{"compound": "SiSe2", "space_group": "I-42d", "system": "at 6 GPa", "method": "rSCAN", "calculated Eg^dir [eV]": 2.037}
{"compound": "In6CN2", "space_group": "C2/m", "method": "r2SCAN", "density of states within about 0.2 eV of the Fermi energy [states/eV per atom]": 0.218, "arithmetic mean of the Voigt and Reuss shear moduli [GPa]": 39.01, "Hill-averaged Young's modulus [GPa]": 101.8, "Poisson's ratio (Hill)": 0.305, "longitudinal wave velocity of the polycrystalline aggregate [km/s]": 4.229, "isotropic aggregate VS [km/s]": 2.241}
{"compound": "ordered Sn0.6Ge0.1Si0.3", "space_group": "R3m", "system": "+3% biaxial strain in (0001), no Poisson relaxation", "method": "PET-OMAD-S (machine-learned potential)", "strain energy per atom [meV per atom]": 17.11, "mean biaxial stress (tension positive) [GPa]": 2.989}
{"compound": "YGe2", "space_group": "I41/amd", "method": "PET-OMat-S (machine-learned potential)", "average volume per atom [Å3/atom]": 22.0}
{"compound": "Li4OBr2", "space_group": "I4/mmm", "system": "(110)-plane biaxial strain: +1%", "method": "PBEsol", "average volume per atom [Å3/atom]": 14.9}
{"compound": "AuCdSb", "space_group": "P63mc", "system": "fixed MgAuSb cell", "method": "PBEsol", "density of states within about 0.2 eV of the Fermi energy [states/eV per atom]": 0.334}
{"compound": "Zn2Co9Fe", "space_group": "P4/mmm", "method": "PET-OMat-S (machine-learned potential)", "arithmetic mean of the Voigt and Reuss shear moduli [GPa]": 65.79, "Hill-averaged Young's modulus [GPa]": 173.6, "single-crystal elastic constant C11 [GPa]": 209.2, "single-crystal elastic constant C12 [GPa]": 135.3, "single-crystal elastic constant C13 [GPa]": 138.0, "single-crystal elastic constant C33 [GPa]": 203.5}
{"compound": "AlCu4Y5", "space_group": "P4/mmm", "method": "PET-OMat-S (machine-learned potential)", "compression modulus [GPa]": 67}